Crystal  Symmetry  System  Functional  Remark  Result
Sr3Cu2Al2O5S2  I4/mmm  -  hybrid DFT (HSE06)  -  calculated energy band gap 3.00 eV
Si$_{0.8}$Ti$_{0.2}$O$_{1.45}$N$_{0.36}$/GaN  -  -  r2SCAN with hybrid band edges  a learned potential made the glass  valence band offset (VBO, hole barrier) 0.221 eV
GaBO$_3$(10$\bar{1}$1) covered by Au(111)  -  -  r2SCAN+rVV10  -  shortest interatomic distance across the interface 2.27 Å; interfacial dipole energy -0.221 eV
NaCl(110)/LaTaO$_4$(100)  -  -  r2SCAN+rVV10 with HSE06 band edges  -  VBO (film − the substrate) -0.348 eV; CBO (film − the substrate) 1.34 eV
InSe on PdSe2  -  -  r2SCAN+rVV10 with HSE06 band edges  -  CBO (top layer − the bottom layer) -0.385 eV
single-layer α-In$_2$Se$_3$ (octahedral In down) on a NbSe$_2$ electrode  -  -  r2SCAN+rVV10 with HSE06 band edges  this method failed a lab check: a barrier's change between two contacts, against spectra  n-type Schottky barrier height 0.377 eV; p-type Schottky barrier height 1.16 eV
CrB-type ZrSi  -  partner: GaN(10-10)  PBEsol with HSE06's edges  -  Schottky barrier E$_C$ − E$_F$ at the junction with GaN(10$\bar{1}$0) (PBEsol + HSE06 band edges) 1.08 eV; Schottky barrier E$_F$ − E$_V$ at the junction with GaN(10$\bar{1}$0) (PBEsol + HSE06 band edges) 2.12 eV
In$_{0.6875}$Ga$_{0.3125}$As$_{0.8125}$P$_{0.1875}$/InAsP (81.25% P) on a (001) InP substrate  -  -  HSE06 + SOC  -  CBO (second layer − the first layer) 0.232 eV; VBO (first layer − the second layer) 0.274 eV; calculated bandgap of the first layer 0.660 eV; calculated bandgap of the second layer 1.17 eV
LaBi(100)/CaO(100) interface, coincidence cell 2  -  -  r2SCAN+rVV10 with HSE06 band edges  this method failed a lab check: a barrier's change between two metals on one substrate  n-type Schottky barrier height 2.21 eV; p-type Schottky barrier height 3.10 eV
MgO(100) covered by HoTe(100)  -  -  r2SCAN+rVV10  this method failed a lab check: work of separation  work per unit area to separate the interface into two free surfaces 0.344 J m-2
Cr(110) covered by Au(110), coincidence cell 3  -  -  r2SCAN+rVV10  -  work per unit area to separate the interface into two free surfaces 3.39 J m-2; shortest interatomic distance across the interface 2.63 Å; contact potential 0.215 eV
single-layer GaSe on a Ni(100) electrode  -  -  r2SCAN+rVV10  -  unrelaxed W$_{sep}$ 1.13 J m-2; vertical separation d$_z$ at the interface 2.17 Å; work function Φ of the contact 5.05 eV; vacuum level with the sheet relative to that without it -0.765 eV